DFT results

[r2SCAN] Ca2Mg12In7 in No. 147: PDOS(EF) of calcium 3d orbitals per eV per atom of Ca = 0.37, PDOS(EF) of indium 5s orbitals per eV per atom of In = 0.060, PDOS(EF) of indium 5p orbitals per eV per atom of In = 0.54
[r2SCAN] YScPt4In2 in No. 187: PDOS(EF) of yttrium 4d orbitals per eV per atom of Y = 0.59, PDOS(EF) of scandium 3d orbitals per eV per atom of Sc = 0.76, PDOS(EF) of platinum 5d orbitals per eV per atom of Pt = 0.23, PDOS(EF) of indium 5s orbitals per eV per atom of In = 0.046, PDOS(EF) of indium 5p orbitals per eV per atom of In = 0.71
[r2SCAN] Tb3NiSi2 in No. 62: PDOS(EF) of terbium 5d orbitals per eV per atom of Tb = 0.49, PDOS(EF) of nickel 3d orbitals per eV per atom of Ni = 0.28, PDOS(EF) of silicon 3p orbitals per eV per atom of Si = 0.18
[r2SCAN] MnAg4Au5 in No. 123: PDOS(EF) of manganese 3d orbitals per eV per atom of Mn = 0.29, PDOS(EF) of silver 4d orbitals per eV per atom of Ag = 0.045, PDOS(EF) of gold 5d orbitals per eV per atom of Au = 0.069
[r2SCAN] Hf3CoGa3 in C2/m: PDOS(EF) of hafnium 5d orbitals per eV per atom of Hf = 0.75, PDOS(EF) of cobalt 3d orbitals per eV per atom of Co = 0.85, PDOS(EF) of gallium 4s orbitals per eV per atom of Ga = 0.013, PDOS(EF) of gallium 4p orbitals per eV per atom of Ga = 0.19
[r2SCAN] Hf2Ru3Ga2 in No. 12: PDOS(EF) of hafnium 5d orbitals per eV per atom of Hf = 0.28, PDOS(EF) of ruthenium 4d orbitals per eV per atom of Ru = 0.68, PDOS(EF) of gallium 4s orbitals per eV per atom of Ga = 0.050, PDOS(EF) of gallium 4p orbitals per eV per atom of Ga = 0.31
[r2SCAN+rVV10] Tl2U2HfTe6 in No. 12: PDOS(EF) of thallium 6s orbitals per eV per atom of Tl = 0.00, PDOS(EF) of thallium 6p orbitals per eV per atom of Tl = 0.005, PDOS(EF) of uranium 6d orbitals per eV per atom of U = 0.048, PDOS(EF) of uranium 5f orbitals per eV per atom of U = 0.11, PDOS(EF) of hafnium 5d orbitals per eV per atom of Hf = 0.062, PDOS(EF) of tellurium 5s orbitals per eV per atom of Te = 0.00
[r2SCAN] La4RhPt3 in Pmm2: PDOS(EF) of lanthanum 5d orbitals per eV per atom of La = 0.82, PDOS(EF) of lanthanum 4f orbitals per eV per atom of La = 0.079, PDOS(EF) of rhodium 4d orbitals per eV per atom of Rh = 0.20, PDOS(EF) of platinum 5d orbitals per eV per atom of Pt = 0.11
[r2SCAN] V2RhPd6 in No. 12: PDOS(EF) of vanadium 3d orbitals per eV per atom of V = 1.56, PDOS(EF) of rhodium 4d orbitals per eV per atom of Rh = 1.07, PDOS(EF) of palladium 4d orbitals per eV per atom of Pd = 0.55
[r2SCAN] BaMnAl4 in Pmma: PDOS(EF) of barium 5d orbitals per eV per atom of Ba = 0.28, PDOS(EF) of manganese 3d orbitals per eV per atom of Mn = 0.54, PDOS(EF) of aluminum 3p orbitals per eV per atom of Al = 0.17
[r2SCAN+rVV10] C20H20AsF6O4S12 in No. 2: PDOS(EF) of fluorine 2p orbitals per eV per atom of F = 0.00
[r2SCAN] Sc2HfZn3 in No. 164: PDOS(EF) of scandium 3d orbitals per eV per atom of Sc = 1.13, PDOS(EF) of hafnium 5d orbitals per eV per atom of Hf = 1.20, PDOS(EF) of zinc 3d orbitals per eV per atom of Zn = 0.022
[r2SCAN+rVV10] Y6Si2BiTe3 in No. 12: PDOS(EF) of yttrium 4d orbitals per eV per atom of Y = 0.34, PDOS(EF) of silicon 3p orbitals per eV per atom of Si = 0.066, PDOS(EF) of bismuth 6s orbitals per eV per atom of Bi = 0.001, PDOS(EF) of bismuth 6p orbitals per eV per atom of Bi = 0.071, PDOS(EF) of tellurium 5s orbitals per eV per atom of Te = 0.001, PDOS(EF) of tellurium 5p orbitals per eV per atom of Te = 0.046
[r2SCAN] Ba2Pd6ZnIn in No. 148: PDOS(EF) of barium 5d orbitals per eV per atom of Ba = 0.31, PDOS(EF) of palladium 4d orbitals per eV per atom of Pd = 0.28, PDOS(EF) of zinc 3d orbitals per eV per atom of Zn = 0.014, PDOS(EF) of indium 5s orbitals per eV per atom of In = 0.081, PDOS(EF) of indium 5p orbitals per eV per atom of In = 0.69
[r2SCAN] Sc2AgSe in No. 63: PDOS(EF) of scandium 3d orbitals per eV per atom of Sc = 0.81, PDOS(EF) of silver 4d orbitals per eV per atom of Ag = 0.049, PDOS(EF) of selenium 4p orbitals per eV per atom of Se = 0.050
[r2SCAN] Ag6SeF5 in No. 12: PDOS(EF) of silver 4d orbitals per eV per atom of Ag = 0.48, PDOS(EF) of selenium 4p orbitals per eV per atom of Se = 1.88, PDOS(EF) of fluorine 2p orbitals per eV per atom of F = 0.19